Simulation summary

PBEsol predicts that the (110) surface of tetragonal Ti4AgCu in P4/mmm, tetragonal (8.2 Å slab) has a D(E) averaged from about 0.2 eV below to about 0.2 eV above EF of 1.446 states/eV per atom.

vdW-DF-C09 gives the (001) surface of B1 TiC (6.4 Å slab) a D(E) averaged from about 0.2 eV below to about 0.2 eV above EF of 0.194 states/eV per atom.

LDA predicts that the (110) surface of orthorhombic TiNbSi4 in F222, orthorhombic (8.3 Å slab) has a D(E) averaged from about 0.2 eV below to about 0.2 eV above EF of 0.488 states/eV per atom.

LDA (VWN) gives the (110) surface of IrCuAl2 in P4/mmm (12.6 Å film) (remark: doubtful) a D(E) averaged from about 0.2 eV below to about 0.2 eV above EF of 0.360 states/eV per atom.

vdW-DF-cx gives the (11-20) surface of hexagonal ordered Zr0.5Ti0.5N in P-6m2, hexagonal (6.1 Å slab) a D(E) averaged from about 0.2 eV below to about 0.2 eV above EF of 0.558 states/eV per atom.

LDA gives the (010) surface of orthorhombic ordered NiGe0.5Si0.5 in Pmc21, orthorhombic (16.9 Å slab) a D(E) averaged from about 0.2 eV below to about 0.2 eV above EF of 0.427 states/eV per atom.

PBE predicts that the (100) surface of E-phase TiNiSi (12.2 Å slab) has a D(E) averaged from about 0.2 eV below to about 0.2 eV above EF of 0.563 states/eV per atom.

PBE+D3(BJ) gives a sheet of NdLaTe6 in Amm2 (2 layers) (remark: doubtful) a D(E) averaged from about 0.2 eV below to about 0.2 eV above EF of 0.430 states/eV per atom and a spin polarisation near the Fermi level of 39.48 %.

LDA gives the (100) surface of orthorhombic ordered NbAs0.5P0.5 in Imm2, orthorhombic (10.0 Å slab) a D(E) averaged from about 0.2 eV below to about 0.2 eV above EF of 0.596 states/eV per atom.

r2SCAN gives the (010) surface of orthorhombic FeNiB in Ima2, orthorhombic (5.0 Å slab) a D(E) averaged from about 0.2 eV below to about 0.2 eV above EF of 0.559 states/eV per atom, a spin polarisation near the Fermi level of -51.28 % and a maximum site-projected spin moment of 2.756 μB.

BLYP predicts that a (001)-oriented film of FeCoNi (slab thickness of about 12 Å, indexed in the ordered cell, Fe atoms nearest the surface replaced with Mo) has a D(E) averaged from about 0.2 eV below to about 0.2 eV above EF of 1.191 states/eV per atom, a spin polarisation near the Fermi level of -32.44 % and a maximum site-projected spin moment of 2.771 μB.

LDA gives a two-dimensional crystal of orthorhombic LaYTe6 in Amm2, orthorhombic (number of layers: 2) a D(E) averaged from about 0.2 eV below to about 0.2 eV above EF of 0.239 states/eV per atom.

PW91 gives ε-Cu3Sb a D(E) averaged from about 0.2 eV below to about 0.2 eV above EF of 0.308 states/eV per atom.

LDA predicts that the (010) surface of orthorhombic Ca2PtZn in Amm2, orthorhombic (8.5 Å slab) has a D(E) averaged from about 0.2 eV below to about 0.2 eV above EF of 0.540 states/eV per atom.

PBEsol gives the (110) surface of Fe3Co2Al in P4/mmm (5.9 Å film) a D(E) averaged from about 0.2 eV below to about 0.2 eV above EF of 0.962 states/eV per atom, a spin polarisation near the Fermi level of -64.00 % and a maximum site-projected spin moment of 2.858 μB.

PBEsol gives ZrTi2N3 in P-3m1 a D(E) averaged from about 0.2 eV below to about 0.2 eV above EF of 0.355 states/eV per atom.

WC gives the (001) surface of tetragonal Ti2Ag in I4/mmm, tetragonal (6.0 Å slab) a D(E) averaged from about 0.2 eV below to about 0.2 eV above EF of 2.323 states/eV per atom.

PBEsol predicts that HfZrCN in R3m has a D(E) averaged from about 0.2 eV below to about 0.2 eV above EF of 0.245 states/eV per atom and a ⟨vF⟩ of 8.491 10⁵ m/s.

PBE predicts that orthorhombic CaZrGa2Pb2 in Amm2, orthorhombic has a D(E) averaged from about 0.2 eV below to about 0.2 eV above EF of 0.552 states/eV per atom.

PBE gives the (110) surface of B2 CoAl in Pm-3m, cubic (6.0 Å slab) a D(E) averaged from about 0.2 eV below to about 0.2 eV above EF of 0.854 states/eV per atom.

r2SCAN gives a (100)-oriented film of Zr2Zn (~8 Å thick) a D(E) averaged from about 0.2 eV below to about 0.2 eV above EF of 1.060 states/eV per atom.

r2SCAN gives orthorhombic TiTaSi4 in Amm2, orthorhombic a D(E) averaged from about 0.2 eV below to about 0.2 eV above EF of 0.391 states/eV per atom.

PBEsol predicts that the (110) surface of tetrataenite (FeNi) (5.2 Å slab) has a D(E) averaged from about 0.2 eV below to about 0.2 eV above EF of 0.980 states/eV per atom, a spin polarisation near the Fermi level of -64.07 % and a maximum site-projected spin moment of 2.874 μB.

PBE predicts that the (001) surface of B11 TiCu (11.7 Å slab) has a D(E) averaged from about 0.2 eV below to about 0.2 eV above EF of 1.100 states/eV per atom.